Simulation summary

At the DFT (r2SCAN) level, cubic Ga1 Os2 V1(110) (space group Fm-3m) shows a vacuum work function of 4.8 eV.
At the r²SCAN+rVV10 level, hexagonal N6 W5(11-22) (space group P63/mcm) shows a vacuum work function of 4.5 eV.